compound & symmetry & system & theory & result & measured \\
\hline
TiO2 & Pnma & (001) surface, 4.5 Å film & DFT (PBEsol) & electron affinity 4.21 eV & TiO2 (phase not stated): electron affinity 4.1 eV \\
ordered Cd0.5Zn0.5Br2 & C2/m & - & PET-OMAD-S+D3(BJ) (machine-learned potential) & mean atomic volume 25.1 Å³ per atom & - \\